DFT results

Crystal & Space group & Case & Functional & Result & experiment \\
\hline
RuFeSr$_4$O$_8$ & Cmmm & - & r²SCAN+U & density ρ 5.48 g/cm³; decomposition energy (negative if stable) -30 meV atom⁻¹ & - \\
GaCsTe$_2$ & C2/c & - & DFT-PBE & density ρ 4.34 g/cm³; decomposition energy (negative if stable) 14 meV atom⁻¹; E$_{coh}$ per atom 2.78 eV atom⁻¹ & - \\
Li8GdCu & Pmma & - & DFT (r2SCAN) & density ρ 2.16 g/cm³; decomposition energy (negative if stable) 38 meV atom⁻¹; E$_{coh}$ per atom 2.05 eV atom⁻¹; N(E$_F$) 0.48 per eV per atom & - \\
OsCrLa$_2$O$_6$ & P2$_1$/c & - & DFT (r2SCAN) & density ρ 8.33 g/cm³; decomposition energy (negative if stable) 150 meV atom⁻¹; E$_{coh}$ per atom 6.32 eV atom⁻¹ & - \\
antimonselite (antimony(III) selenide) & - & - & r²SCAN+rVV10 & density ρ 5.74 g/cm³; decomposition energy (negative if stable) -51 meV atom⁻¹; E$_{coh}$ per atom 3.03 eV atom⁻¹ & density = 5.81 g/cm³ (orthorhombic), cohesive energy = 2.82 eV per atom (heats of formation) \\
NiCoCa$_2$Ge$_4$ & Amm2 & - & DFT (r2SCAN) & density ρ 5.57 g/cm³; decomposition energy (negative if stable) 21 meV atom⁻¹; E$_{coh}$ per atom 4.13 eV atom⁻¹; N(E$_F$) 0.45 per eV per atom & - \\
RhNiFe$_6$ & P4/mmm & - & DFT (r2SCAN) & density ρ 8.52 g/cm³; decomposition energy (negative if stable) 23 meV atom⁻¹; E$_{coh}$ per atom 4.85 eV atom⁻¹; N(E$_F$) 0.49 per eV per atom & - \\
Rb$_3$NiO$_5$C & P-1 & - & r²SCAN+U & density ρ 3.61 g/cm³; decomposition energy (negative if stable) 41 meV atom⁻¹ & - \\
Ca2Rh3Be & P63/mmc & - & DFT (r2SCAN) & density ρ 6.62 g/cm³; E$_{coh}$ per atom 4.45 eV atom⁻¹; N(E$_F$) 0.484 per eV per atom & - \\
BeLi$_2$P$_2$ & P-42$_1$m & - & DFT (r2SCAN) & density ρ 1.99 g/cm³; decomposition energy (negative if stable) 84 meV atom⁻¹; E$_{coh}$ per atom 3.30 eV atom⁻¹ & - \\
Bi$_2$Ca & Cmmm & - & DFT (r2SCAN) & density ρ 8.09 g/cm³; decomposition energy (negative if stable) 28 meV atom⁻¹; E$_{coh}$ per atom 2.81 eV atom⁻¹; N(E$_F$) 0.34 per eV per atom & - \\
BePtV & P6$_3$/mmc & treated as non-magnetic & DFT (r2SCAN) & density ρ 11.73 g/cm³; E$_{coh}$ per atom 5.30 eV atom⁻¹; N(E$_F$) 0.44 per eV per atom & - \\
Y3V2N6 & I4/mmm & - & DFT-PBE & density ρ 5.53 g/cm³; decomposition energy (negative if stable) 15 meV atom⁻¹; E$_{coh}$ per atom 6.34 eV atom⁻¹; N(E$_F$) 0.23 per eV per atom & - \\
Cu$_2$IO$_6$ & P2/m & - & r²SCAN+rVV10 & density ρ 6.03 g/cm³; decomposition energy (negative if stable) 54 meV atom⁻¹; E$_{coh}$ per atom 3.44 eV atom⁻¹ & - \\
BeCO$_3$ (beryllium carbonate) & P3$_1$21 & - & DFT (r2SCAN) & density ρ 2.64 g/cm³; decomposition energy (negative if stable) 32 meV atom⁻¹; E$_{coh}$ per atom 6.01 eV atom⁻¹ & - \\
LaFe2AsN & Cmcm & - & DFT (r2SCAN) & density ρ 7.29 g/cm³; decomposition energy (negative if stable) 3 meV atom⁻¹; E$_{coh}$ per atom 4.98 eV atom⁻¹; N(E$_F$) 0.31 per eV per atom & - \\
Ti$_{12}$O$_7$ & P312 & - & DFT (r2SCAN) & density ρ 5.19 g/cm³; decomposition energy (negative if stable) 32 meV atom⁻¹; E$_{coh}$ per atom 6.13 eV atom⁻¹; N(E$_F$) 0.42 per eV per atom & - \\
Sb2O3 & C2/m & - & r²SCAN+rVV10 & density ρ 5.59 g/cm³; decomposition energy (negative if stable) 36 meV atom⁻¹; E$_{coh}$ per atom 4.24 eV atom⁻¹ & Sb2O3 (phase not stated): cohesive energy = 4.14 eV per atom (heats of formation); Sb2O3 (valentinite, Pccn): density = 5.67 g/cm³ (listed as specific gravity) \\
KVO$_3$·H$_2$O & Pnma & - & DFT (r2SCAN) & density ρ 2.59 g/cm³; decomposition energy (negative if stable) 13 meV atom⁻¹; E$_{coh}$ per atom 4.66 eV atom⁻¹ & - \\
Ni$_2$Li$_3$Si$_2$ & R-3m & treated as non-magnetic & DFT (r2SCAN) & density ρ 3.48 g/cm³; E$_{coh}$ per atom 3.72 eV atom⁻¹; N(E$_F$) 0.284 per eV per atom & - \\
Ba$_2$EuB$_2$O$_6$ & C2/m & - & DFT (r2SCAN) & density ρ 5.61 g/cm³; decomposition energy (negative if stable) -6 meV atom⁻¹; E$_{coh}$ per atom 6.28 eV atom⁻¹; N(E$_F$) 0.07 per eV per atom & - \\
ilmenite-type magnesium metagermanate & R-3 & - & DFT (r2SCAN) & density ρ 4.96 g/cm³; E$_{coh}$ per atom 5.16 eV atom⁻¹ & density = 4.97 g/cm³ (ilmenite) \\
spinel copper cobalt sulfide & - & - & DFT (r2SCAN) & density ρ 4.91 g/cm³; decomposition energy (negative if stable) -43 meV atom⁻¹; E$_{coh}$ per atom 4.11 eV atom⁻¹; N(E$_F$) 0.58 per eV per atom & density = 4.84 g/cm³ (carrollite) \\
InCoLu$_2$ & Fm-3m & treated as non-magnetic & DFT (r2SCAN) & density ρ 10.42 g/cm³; E$_{coh}$ per atom 4.11 eV atom⁻¹; N(E$_F$) 0.70 per eV per atom & - \\
SrZrCl6 & P-31c & - & DFT (r2SCAN) & density ρ 2.47 g/cm³; E$_{coh}$ per atom 4.28 eV atom⁻¹ & SrZrCl6 (phase not stated): density = 3.05 g/cm³ (298 K) \\
MnCeO$_3$ perovskite & Pnma & - & r²SCAN+U & density ρ 6.55 g/cm³; N(E$_F$) 0.459 per eV per atom & - \\
Cd$_3$AgK$_2$As$_3$ & P4/nmm & - & DFT (r2SCAN) & density ρ 5.36 g/cm³; decomposition energy (negative if stable) 40 meV atom⁻¹; E$_{coh}$ per atom 2.20 eV atom⁻¹; N(E$_F$) 0.005 per eV per atom & - \\
MoWBa$_2$O$_6$ & Fm-3m & - & DFT (r2SCAN) & density ρ 8.00 g/cm³; decomposition energy (negative if stable) 46 meV atom⁻¹; E$_{coh}$ per atom 6.13 eV atom⁻¹; N(E$_F$) 0.14 per eV per atom & - \\
N$_4$Te$_3$ & Fm-3m & - & r²SCAN+rVV10 & density ρ 5.06 g/cm³; decomposition energy (negative if stable) 1069 meV atom⁻¹; E$_{coh}$ per atom 2.77 eV atom⁻¹ & - \\
MgMnO3 & R-3 & - & r²SCAN+rVV10 & density ρ 4.43 g/cm³; decomposition energy (negative if stable) -12 meV atom⁻¹; E$_{coh}$ per atom 5.27 eV atom⁻¹ & - \\
FePS$_4$ & C2/m & - & r²SCAN+rVV10 & density ρ 2.89 g/cm³; decomposition energy (negative if stable) 43 meV atom⁻¹; E$_{coh}$ per atom 3.81 eV atom⁻¹ & - \\
ZrB$_{12}$ (zirconium dodecaboride) & Fm-3m & - & DFT (r2SCAN) & density ρ 3.63 g/cm³; decomposition energy (negative if stable) 17 meV atom⁻¹; E$_{coh}$ per atom 6.38 eV atom⁻¹; N(E$_F$) 0.10 per eV per atom & density = 3.63 g/cm³ (cubic, from X-rays) \\